DFT results

Formula, Space group, System, Functional, Result
monoclinic HfO2, -, "(Sc_Hf + Va_O) complex, charge +1, on the O site with 3 Hf at 2.04 to 2.14 Å, atom: Sc with 6 O at 2.05 to 2.24 Å, part of the defect", r²SCAN, ground-state q_Bader(Sc) 2.08 e
HfN, Fm-3m, "Sc migration by the vacancy mechanism, on Hf's site, paired with a vacancy of Hf", r²SCAN, Bader charge of Sc in the lowest-energy configuration 1.73 e; magnetic moment of Sc in the lowest-energy state 0 Bohr magnetons; ground-state relaxation volume -3.5 Å3; d_min(Sc-N) in the lowest-energy configuration 2.26 angstrom